1. CuFe (P-6m2), biaxially strained by -1% in the (10-10) plane: DFT (PBE) mean atomic volume 12 Å3/atom
2. MgSb2 (Amm2): DFT-LDA mean atomic volume 26 Å3/atom
3. BiVSe4 (Cm), at 1 GPa: DFT-LDA mean atomic volume 22 Å3/atom
4. AgCuAl6 (P4/mmm), biaxially strained by +1.6% in the (001) plane: DFT (PBE) electronic DOS in a window of about ±0.2 eV centered on the Fermi energy 0.367 states/eV per atom
5. WC-type niobium nitride (P-6m2), pressure: 6 GPa: DFT (PBEsol) calculated electronic band gap 0.0 eV [measured: NbN (phase not stated) at ambient pressure: band gap 0 eV (a metal, no gap)]
6. B2NP (Imm2): rVV10 mean atomic volume 13 Å3/atom
7. RbLuSe2 (R-3m), ε_[0001] = -1.5%, uniaxial: WC calculated electronic band gap 1.9 eV
8. BaSrNi6 (P3m1): DFT (PBE) total magnetic moment per atom 0.2 μ_B/atom
9. zirconium silicate (F-43m): MACE-MPA-0+D3(BJ) (machine-learned potential) E_form -3.0 eV/atom [measured: ZrSiO4 (zircon, I41/amd): formation enthalpy -2023.8 kJ/mol (298 K)]
10. HfSiC2 (P63mc): DFT (PBE) electron band mass 0.53 m₀
11. InGaAlN3 (P3m1): DFT (PBE) calculated direct gap Eg,dir 0.732 eV
12. Sn5Si7 (P3m1), in the Ge5Si7 lattice: DFT (PBEsol) electronic DOS in a window of about ±0.4 eV centered on the Fermi energy 0.099 states/eV per atom
13. manganese monogermanide (P213): MACE-MPA-0 (machine-learned potential) mean atomic volume 13 Å3/atom
14. MnFe3Co4 (Cm), biaxially strained by +2.4% in the (001) plane: DFT (PBEsol) DOS spin polarization near EF -35.46 %, highest spin moment of any atom 2.701 μ_B, E(ε) − E(0) 13.54 meV atom⁻¹, mean in-plane stress σ∥ (positive = tensile) 8.084 GPa
15. Pb2GeSiO8 (C2/m): PET-MAD-S 1.6 (machine-learned potential) G_VRH 80.88 GPa, polycrystalline Young's modulus (Hill) 213.4 GPa, Poisson's ratio (Voigt–Reuss–Hill average) 0.320, longitudinal sound speed in the polycrystalline material 6.193 km/s, S-wave velocity of the polycrystalline material 3.189 km/s, Debye characteristic temperature from elastic data 475.3 K
16. In4AlAsSb4 (P4mm): DFT-LDA electronic DOS in a window of about ±0.2 eV centered on the Fermi energy 0.453 states/eV per atom